Within r2SCAN molecular dynamics, one impact of a neutral 50 eV Ar atom on hydroxylated monoclinic HfO2(-111), with 2.3 terminal OH, 2.3 bridging OH and 2.3 H2O per nm² (incident along the normal, aimed at a point 0.1 Å from the highest Hf atom, on a line that passes 1.78 Å from O 1.0 Å below the top and 0.10 Å from Hf 2.1 Å below the top, slab at 0 K) (remark: not checked against measurements; the pseudopotentials make the closest collision's repulsion too high; one trajectory, not a mean) is found to have an Ar reflection angle (from the surface normal) of 10 degrees and a scattering angle of reflected Ar relative to the incident direction of 170 degrees.